We ran SCAN+rVV10 on a nanosheet of Ge2S3Te (under an in-plane biaxial strain of +1.6%) and found that its workfunction is 5.5 eV.
When a nanosheet of In2O is calculated with optB88-vdW (remark: doubtful), the workfunction is 4.6 eV.
When a sheet of MoReSe4 (+1% uniaxial strain along a shortest lattice vector, other dimensions held) is calculated with WC, the workfunction is 4.5 eV.
We ran DFT (r2SCAN) on a nanosheet of NbWTe4 and found that its workfunction is 5.1 eV.
We ran rev-vdW-DF2+SOC on a nanosheet of H2CoO2 (up-up-down spin configuration) and found that its workfunction is 2.2 eV.
We ran r²SCAN+rVV10 on a nanosheet of ZrSnSe4 (under an in-plane biaxial strain of -0.5%) and found that its workfunction is 6.2 eV.
When a sheet of NbMoTe4 is calculated with DFT (r2SCAN), the workfunction is 5.2 eV.
When a nanosheet of HfSn3Se8 is calculated with DFT (LDA) (remark: doubtful), the workfunction is 6.0 eV.
We ran DFT (r2SCAN) on a sheet of TiSe2 and found that its workfunction is 5.4 eV.
When a sheet of WReSeS3 (+2% uniaxial strain along a shortest lattice vector, other dimensions held) is calculated with DFT-PBEsol (remark: doubtful), the workfunction is 4.1 eV.
We ran DFT-PBEsol on a sheet of RePtSe2Te2 (remark: doubtful) and found that its workfunction is 4.3 eV.
We ran DFT (r2SCAN) on a sheet of CuCl2 (-1.2% uniaxial strain in its plane, at right angles to a shortest lattice vector) (remark: doubtful: the run may have ended in a false, metastable or unconverged electronic or spin state) and found that its workfunction is 6.7 eV.
When a sheet of W3NbS7Se is calculated with SCAN (remark: doubtful), the workfunction is 5.8 eV.
We ran DFT (r2SCAN) on a sheet of VPtSe2Te2 (on the lattice of TaPtSe2Te2) (remark: doubtful) and found that its workfunction is 4.6 eV.
We ran DFT-PBEsol on a sheet of GeSSe (remark: doubtful) and found that its workfunction is 5.9 eV.